First-principles data

Crystal & Symmetry & System & Method & Remark & Result \\
\hline
AlGa$_{2}$InSe$_{4}$ & P3m1, #156 & mercury on the aluminum site (next to 1 In and 3 Se), 1 out of 6 & HSE06+D3(BJ) & doubtful & net spin moment of the cell 0.500 μB; largest spin moment on one atom 0.052 μB \\
LaBiTe & Pnma & - & r2SCAN & - & lattice constant a 8.168 Å; lattice constant b 4.461 Å; lattice constant c 10.98 Å; density 7.897 g/cm³; mean distance to the nearest neighbour 3.219 Å; shortest distance between two atoms 3.039 Å \\
Al$_{4}$In$_{2}$PSb$_{5}$ & P1, #1 & neutral antisite indium on the antimony sublattice (site 3 of 5), 24-atom simulation cell, with respect to the elemental phases & BEEF-vdW & doubtful: it includes the strain energy of another functional's geometry & defect formation energy 1.9 eV \\
Ti3Se4 & C2/m & (110) surface, 10.0 Å film & HSE06 & doubtful: it includes the strain energy of another functional's geometry & surface energy 0.6 J/m2 \\
Mg2Zn3Se5 & I-4m2 & (100) surface, 4.1 Å film & WC & doubtful: it includes the strain energy of another functional's geometry & surface energy 0.4 J/m2 \\
Y$_{3}$C$_{2}$ & - & slab model of the (11-20) surface, ca. 7 Å thick & r2SCAN & - & calculated band gap 0.0 eV \\
CuAu$_{2}$Ta & - & slab model of the (110) surface, ≈8 Å thick, Au → Pd substitution at the outermost Au sites & PBEsol & - & mean distance to the nearest neighbour 2.619 Å; height between the outermost atoms 6.106 Å; distance from a replaced site to the nearest atom of the rest of the film 2.557 Å \\
Ca5Bi3O12 & P-62m & neutral Ca vacancy (9-fold site), 40-atom cell & HSE06 & - & density of states within about 0.4 eV of the Fermi level 0.000 states/eV per atom \\
Pt$_{8}$YSr$_{3}$ & Cm, #8 & neutral platinum-site vacancy (site 4 of 4), 36-site supercell & OFR2 & - & density of states within about 0.4 eV of the Fermi level 0.582 states/eV per atom \\
AgSr$_{4}$ & Fmmm, #69 & - & r2SCAN & - & density of states within about 0.4 eV of the Fermi level 1.033 states/eV per atom; shear modulus (Hill average) 8.01 GPa; Young's modulus (Hill average) 20.69 GPa; Poisson's ratio (Hill average) 0.291; longitudinal speed of sound in a polycrystal 2.829 km/s; transverse speed of sound in a polycrystal 1.535 km/s \\
TaZn2Ga4 & I4/mmm & neutral Ta vacancy, 28-atom cell & r2SCAN & - & mean outward shift of the defect site's first shell of neighbours -0.115 Å; largest shift of a host atom 0.132 Å \\
IrRhCoNi & R3m & - & r2SCAN & - & density of states within about 0.2 eV of the Fermi level 1.199 states/eV per atom; mean Fermi velocity 3.178 10⁵ m/s; spin polarisation near the Fermi level -20.99 %; largest spin moment on one atom 2.073 μB \\